Calculations on manganese at a substitutional gallium site at the extrinsic stacking fault on the (111) plane in gallium(III) arsenide (space group #216) (charge -1) with PBEsol on rescaled r2SCAN geometries (VASP) (remark: not checked against measurements; uncertain by about 0.005 eV from the potential step across the fault) yield a dopant segregation energy at the site closest to the fault plane, taken from the side of the polar fault with the lower dopant energy, negative values meaning segregation is favored of 0.007 eV and a dopant segregation energy at the most favorable site near the fault, taken from the side of the polar fault with the lower dopant energy, negative values meaning segregation is favored of -0.015 eV.
With PBEsol on r2SCAN geometries, we obtain for germanium at a substitutional gallium site at the extrinsic stacking fault on the (0001) plane in gallium(III) nitride (space group #186) (charge +1) (remark: not checked against measurements) a dopant segregation energy at the site closest to the fault plane, taken from the side of the polar fault with the lower dopant energy, negative values meaning segregation is favored of 0.103 eV and a dopant segregation energy at the most favorable site near the fault, taken from the side of the polar fault with the lower dopant energy, negative values meaning segregation is favored of 0.020 eV.
With RPBE on rescaled r2SCAN geometries (VASP), we obtain for selenium on a silver site at a coherent twin boundary (CTB) on (111) in elemental silver (space group #225) (remark: not checked against measurements) an E_seg at the site nearest the fault plane, negative for binding of -0.016 eV.
Calculations on V substituting for Ru at the unstable stacking fault for [001] slip on the (110) plane of ruthenium aluminide (space group #221) with RPBE on r2SCAN geometries (remark: not checked against measurements; the guest's magnetic state differs between sites; the straight path's top, though a path that relaxes sideways is lower) yield an E_seg at the site nearest the fault plane, negative for binding of -0.142 eV.
With PBEsol on rescaled r2SCAN geometries (VASP), we obtain for argon interstitial at a coherent twin boundary (CTB) lying on (111) in silicon (space group #227) (charge 0) (remark: not checked against measurements) a segregation energy at the lowest-energy site in the fault (negative = bound) of -1.593 eV.
Calculations on substitutional Sb on the Cu site at the maximum of the generalized stacking fault energy (GSFE) curve for 1/2[1-10] slip on the (110) plane in copper (space group #225) with PBEsol on r2SCAN geometries (remark: not checked against measurements) yield an E_seg at the site nearest the fault plane, negative for binding of -0.264 eV.
With r²SCAN, we obtain for an interstitial sodium atom at a (110)-oriented antiphase boundary in silicon carbide (space group #216) (after sliding sideways from the ideal structure, charge +1) (remark: not checked against measurements) a segregation energy at the lowest-energy site in the fault (negative = bound) of -0.693 eV.
With r2SCAN (VASP), we obtain for tellurium on a phosphorus site at a coherent twin boundary (CTB) on (111) in indium(III) phosphide (space group #216) (a rotation twin, charge +1) (remark: not checked against measurements; uncertain by about 0.005 eV from the potential step across the fault) a dopant segregation energy at the site closest to the fault plane, taken from the side of the polar fault with the lower dopant energy, negative values meaning segregation is favored of -0.007 eV.
Calculations on one antimony atom incorporated on the platinum sublattice of PtSi at 1.0 Å below the silicon-terminated (011) face (axes b < a < c, Sb relaxes off the site) with r2SCAN+rVV10 on rescaled rev-vdW-DF2 geometries (remark: the same calculation in rev-vdW-DF2 missed its lab check on pure metals; reference state: metastable, as a structure with a displaced host atom lies lower) yield an E_seg (vs. equivalent site 4.0 Å deep, negative when this site is preferred) of -3.26 eV.
With rev-vdW-DF2, we obtain for one Mn dopant at a first-layer Ta lattice site of the Ta(110) slab (remark: this method missed its lab check on pure metals; a lower magnetic state may have been missed; reference state: a lower magnetic state may have been missed) an E_seg (vs. equivalent site 4.6 Å deep, negative when this site is preferred) of 0.12 eV.
With r²SCAN, we obtain for substitutional Li on the Ru site at the maximum of the generalized stacking fault energy (GSFE) curve for 1/3[-12-10] slip on the (10-10) plane in ruthenium metal (space group #194) (remark: not checked against measurements) an E_seg at the site nearest the fault plane, negative for binding of -0.441 eV and a minimum segregation energy among sites near the fault, negative if attractive of -0.510 eV.
Calculations on Co substituting for Al at an intrinsic stacking fault (ISF) on (111) in aluminum (space group #225) with PBEsol on r2SCAN geometries (remark: not checked against measurements; the reference site may not be converged) yield an E_seg at the site nearest the fault plane, negative for binding of 0.101 eV and a minimum segregation energy among sites near the fault, negative if attractive of -0.067 eV.
With PBEsol on r2SCAN geometries, we obtain for Y on Rh's site at the coherent twin boundary on (111) in Rh (space group Fm-3m) (remark: not checked against measurements) an E_seg at the site nearest the fault plane, negative for binding of -0.058 eV and a minimum segregation energy among sites near the fault, negative if attractive of -0.127 eV.
Calculations on substitutional Ca on the Al sublattice at an anti-phase boundary on (110) in aluminum arsenide (space group #216) (after sliding sideways from the ideal structure, charge -1) with PBEsol on r2SCAN geometries (remark: not checked against measurements; the reference site may not be converged) yield an E_seg at the site nearest the fault plane, negative for binding of -0.178 eV and a minimum segregation energy among sites near the fault, negative if attractive of -0.265 eV.
Calculations on Ti(0001) with one Ti atom 2.2 Å below the surface replaced by Mg with RPBE on rescaled rev-vdW-DF2 geometries (remark: the same calculation in rev-vdW-DF2 missed its lab check on pure metals; magnetic, but relaxed without spin; reference state: magnetic, but relaxed without spin) yield an E_seg (vs. equivalent site 4.5 Å deep, negative when this site is preferred) of 0.28 eV.
With BEEF-vdW on rescaled rev-vdW-DF2 geometries, we obtain for a single Ta-for-Si substitution in the terminating Co/Si plane of CoSi(100) (remark: the same calculation in rev-vdW-DF2 missed its lab check on pure metals) an E_seg (vs. equivalent site 4.4 Å deep, negative when this site is preferred) of -0.12 eV.
With r²SCAN, we obtain for V substituting for Ir at an intrinsic stacking fault (ISF) on (111) in iridium (space group #225) (remark: not checked against measurements) an E_seg at the site nearest the fault plane, negative for binding of -0.291 eV.
Calculations on substitutional Sc on the Pt site at the maximum of the generalized stacking fault energy (GSFE) curve for 1/6[11-2] slip on the (111) plane in platinum (space group #225) with r²SCAN (remark: not checked against measurements) yield an E_seg at the site nearest the fault plane, negative for binding of -0.068 eV, a minimum segregation energy among sites near the fault, negative if attractive of -0.123 eV and a change in fault energy per 1% of sites, estimated for a dilute random solid solution of -9.3 mJ/m².
Calculations on Si substituting for Au at an intrinsic stacking fault (ISF) on (111) in gold (space group #225) with r2SCAN (VASP) (remark: not checked against measurements; a lower structure may be missing) yield an E_seg at the site nearest the fault plane, negative for binding of -0.048 eV.
With RPBE on r2SCAN geometries, we obtain for substitutional Ni on the Rh sublattice at an anti-phase boundary on (110) in rhodium aluminide (space group #221) (with a shift of 1/2[1-11], after sliding sideways from the ideal structure) (remark: not checked against measurements) an E_seg at the site nearest the fault plane, negative for binding of -0.399 eV.
With RPBE on r2SCAN geometries, we obtain for S on Mo's site at the top of the slip by 1/2[11-1] on (112) in Mo (space group Im-3m) (remark: not checked against measurements) an E_seg at the site nearest the fault plane, negative for binding of -1.471 eV.
With r2SCAN (VASP), we obtain for Sn on P's site at the intrinsic stacking fault on (111) in GaP (space group F-43m) (charge -1) (remark: not checked against measurements; uncertain by about 0.005 eV from the potential step across the fault) a dopant segregation energy at the site closest to the fault plane, taken from the side of the polar fault with the lower dopant energy, negative values meaning segregation is favored of -0.042 eV.
With RPBE on rescaled rev-vdW-DF2 geometries, we obtain for tin incorporated at one Si lattice site 2.7 Å beneath the IrSi(011) surface (Si-terminated) (axes b < a < c) (remark: the same calculation in rev-vdW-DF2 missed its lab check on pure metals; reference state: a whole plane shifted sideways, so it may depend on the slab's size) an E_seg (vs. equivalent site 4.5 Å deep, negative when this site is preferred) of -0.06 eV.
Calculations on lead on a germanium site at a coherent twin boundary (CTB) on (111) in germanium (space group #227) (charge 0) with HSE06 on r2SCAN geometries (VASP) (remark: not checked against measurements) yield an E_seg at the site nearest the fault plane, negative for binding of -0.043 eV.